B3LYP-D4/C-PCM with no outer waters gives [Ta(C2O4)(OH)3(H2O)](aq) (distorted octahedral, singlet, ligand bound by 2 carboxyl O; ligand, in any protonation state: oxalate) a smallest bond length r(Ta–O) to a ligand carboxyl group of 2.080 Å, a maximum Ta–O(carboxyl) bond distance of 2.091 Å, a shortest Ta–O(hydroxo) bond distance of 1.894 Å, a longest Ta–OH bond of 1.900 Å and a Ta–OH₂ distance of 2.284 Å.